crystal & space group & system & functional & remark & E$_{seg}$ per O atom (bulk → relaxed cleavage surface, negative values weaken cohesion) [eV] & relative change in relaxed work of separation with respect to the pure crystal [%] & relaxed W$_{sep}$ (total for the two surfaces) [J m-2] \\
\hline
Ir (iridium) & #225 & cleavage fracture along a (111) sheet of O_i defects, O coverage 3.91 atoms nm⁻² or 1 per 4 primitive 1×1 cells, no net cell charge, cleavage through a 2.22 Å interlayer gap & RPBE on rescaled r2SCAN geometries & not checked against measurements & -4.14 & -61.2 & 1.612 \\